DFT (PBEsol) gives Mg₃Zn₃S₂Se₄ (P4̄m2) ((1+1) SL) a conduction-band effective mass of 0.16 m_e.
MACE-MPA-0 (machine-learned potential) predicts that ordered MnSb₀.₅As₀.₅ (P3̄m1) ((2+2) SL) has a V/N of 18 Å^3/atom.
DFT (PBE) predicts that MoWTe2Se2 (P3m1) (2 + 2 superlattice) has a theoretical Eg of 0.7 eV.
DFT (PBEsol) gives SrMgF₄ (strontium magnesium fluoride) (P4/mmm) a formation energy of -3.6 eV per atom.
DFT-LDA predicts that HfZrS2TeSe (Pm) (1 + 1 superlattice) (remark: doubtful: it includes the strain energy of another functional's geometry) has a formation energy of -1.4 eV per atom.
DFT (r2SCAN) gives a two-dimensional crystal of SnBiSbTe₄ (remark: doubtful) an IP of 5.1 eV.
HSE06@PBE predicts that a two-dimensional crystal of MoTe₂ (molybdenum ditelluride) (bilayer, 180° twist, Te on top of Mo) has an E_vac − E_CBM of 3.5 eV.
GW (G0W0@PBE) predicts that Ge2STe (Pmc21) has a theoretical Eg of 1.2 eV.
PBE+D3 gives a two-dimensional crystal of SbGaSe₂S (remark: doubtful: it includes the strain energy of another functional's geometry) a formation energy of -0.3 eV per atom.
PET-OMat-S (machine-learned potential) gives Ni₆FePt (R3̄m) ((2+2) SL) a formation energy of -0.1 eV per atom.
PET-MAD-S 1.6 (machine-learned potential) gives TaMo (Pm-3m) (1 + 1 superlattice) a V/N of 17 Å^3/atom.
DFT (r2SCAN) predicts that a two-dimensional crystal of CdCl₂ (cadmium chloride) (bilayer, 180° twist, Cl on top of Cl) has an IP of 8.3 eV.
DFT (PBEsol) gives SnC (tin carbide) (P6₃mc) a conduction-band effective mass of 0.07 m_e.
RPBE gives a two-dimensional crystal of Zn₂PBr (remark: doubtful) an IP of 4.2 eV.
DFT (PBE) predicts that Bi2ScFeO6 (R3) (1 + 1 superlattice) has a volumetric mass density of 7.518 g/cm^3, an average nearest-neighbor distance of 2.071 Å, a lattice constant a of 5.714 Å, a lattice parameter c of 14.40 Å, a mean bond length at the Fe site for 6-fold coordination of 2.090 Å and a mean bond length at the Sc site for 6-fold coordination of 2.134 Å.
rVV10 gives AuBiPCl (R3m) a V/N of 27 Å^3/atom.